{"formula": "amorphous HfO2 with 6.7 OH/nm²", "case": "tetrakis(dimethylamido)hafnium adsorbed on a full inhibitor layer of hexamethyldisilazane (bound by SiMe3(NHSiMe3) + H* → SiC3H9* + SiC3H11N; 2.5 per nm²), less one molecule per cell,, 1.19 nm² cell", "xc": "r2SCAN+rVV10", "remark": "not checked against measurements; one patch of a glass that a learned potential made", "adsorption energy for molecular (undissociated) adsorption, negative if favourable [eV]": -1.03}